Simulation summary

Calculations on rhombohedral La$_{2}$InGaO$_{6}$ in R-3 with GGA-PBEsol (remark: without LO-TO splitting) yield a highest Γ-point phonon frequency of 658 cm-1.